Nb₅Mo₄Cu (P4/mmm), (110) slab, 9.1 Å thin film by HSE12s (remark: doubtful: it includes the strain energy of another functional's geometry) => surface energy 2.67 J/m²
ordered NbW₀.₂Mo₀.₈ (P4/mmm), (101) slab, 12.5 Å thin film by GGA-PBEsol => surface energy 3.37 J/m²